Simulation summary

| Formula | Symmetry | System | Theory | Remark | Density of states within about 0.2 eV of the Fermi energy [states/eV per atom] |
|---|---|---|---|---|---|
| Nb4B2SnS | P-6m2 | - | rVV10 | - | 0.412 |
| Ni2RhLu3 | P4/mmm | with the lattice vectors of Sc3RhNi2 | AM05 | - | 0.540 |
| AlCu3Sr2 | Cm | - | HSE06 | doubtful: this method may have relaxed the cell to another structure than the given one | 0.479 |
| Ga2LaMg | P4/mmm | - | SCAN | - | 0.438 |